1. AlB₂ (space group No. 191): optB88-vdW//rev-vdW-DF2 (remark: not checked against measurements) energy of formation -0.04 eV per atom [experimental value: formation enthalpy = -16 kcal/mol, or -0.231 eV/atom (298 K)]
2. VP₄ (space group No. 15): rev-vdW-DF2 (remark: not checked against measurements) energy of formation (from solid V and black phosphorus) -0.39 eV per atom
3. TiAl (space group No. 123): r2SCAN+rVV10 on rescaled r2SCAN geometries (remark: run without spin, though r2SCAN would give the crystal moments) energy of formation -0.45 eV per atom [experimental value: TiAl (L10 (γ), P4/mmm): formation enthalpy = -75.3 kJ/mol (298 K)]
4. Nb₃B₄ (space group No. 71): RPBE//rev-vdW-DF2 (remark: not checked against measurements) energy of formation -0.79 eV per atom